Simulation summary

With LDA, we obtain for monoclinic C3 N2 Zr5 (C2/m, No. 12) a near-Fermi-level density of states (DOS, window half-width ≈ 0.4 eV) of 0.243 states/eV per atom. With r2SCAN+SOC, we obtain for Ti substituting for Al (site 1 of 2) in D022 TaAl3 (I4/mmm) (6.67% Ti) a near-Fermi-level density of states (DOS, window half-width ≈ 0.4 eV) of 0.247 states/eV per atom. Calculations on Ta3B2As (P63/mmc) with PBEsol yield a near-Fermi-level density of states (DOS, window half-width ≈ 0.4 eV) of 0.218 states/eV per atom. With HISS, we obtain for a neutral Pt vacancy defect (Vac_Pt) (next to 3 Al, 5 Cu and 3 Pt) in triclinic Al3 Cu3 Pt4 (P1, No. 1) (30-atom supercell) a near-Fermi-level density of states (DOS, window half-width ≈ 0.4 eV) of 0.281 states/eV per atom. Calculations on Ti4Ru2NiAl9 (P4mm) with r2SCAN yield a near-Fermi-level density of states (DOS, window half-width ≈ 0.4 eV) of 0.635 states/eV per atom. Calculations on Hg at the Ga position (Hg_Ga) in tetragonal Ga2 Hf1 Ti2 (P4/mbm, No. 127) (doped with 25% mercury) with r2SCAN+SOC yield a near-Fermi-level density of states (DOS, window half-width ≈ 0.4 eV) of 0.974 states/eV per atom. With r2SCAN, we obtain for a neutral C vacancy defect (Vac_C) (site 4 of 4) in monoclinic ordered W₀.₅Mo₁.₅C (P2, No. 3) (24-atom supercell) a near-Fermi-level density of states (DOS, window half-width ≈ 0.4 eV) of 0.536 states/eV per atom. With WC, we obtain for tetragonal Al2 Ni1 Rh1 (P4/mmm, No. 123) a near-Fermi-level density of states (DOS, window half-width ≈ 0.4 eV) of 0.464 states/eV per atom.